Simulation summary

Task: estimate the DFT-LDA result for ordered Hg₀.₇₅Zn₀.₂₅S₀.₂₅Te₀.₇₅ in R3m, no. 160 (remark: without LO-TO splitting).
Answer: top zone-centre optical mode 259 cm-1

Q: What does vdW-DF2 give for CsNCO in R3m, no. 160?
A: The E_f is -1.2 eV per atom.

Q: What does SevenNet-0 (machine-learned potential) give for Hg3Pb2Se5 in R3m?
A: The arithmetic mean of the Voigt and Reuss shear moduli is 4.53 GPa, the E_Hill is 12.98 GPa, the elastic stiffness constant C11 is 39.02 GPa, the elastic stiffness constant C12 is 27.37 GPa, the elastic stiffness constant C13 is 26.45 GPa and the elastic stiffness constant C33 is 47.89 GPa.

Task: estimate the r2SCAN meta-GGA result for PtNiSi2 in Pmn21.
Answer: room-temperature resistivity 16 micro-ohm cm